Simulation summary

Calculations on [VO₄]³⁻ dissolved in water (tetrahedral, singlet) with B3LYP-D4/C-PCM with 12 explicit outer waters yield a d_avg(V=O) of 1.715 Å, a mean number of hydrogen bonds accepted from the solute by outer-shell water molecules of 0.0 and an average number of H-bonds accepted from outer-shell waters of 10.3.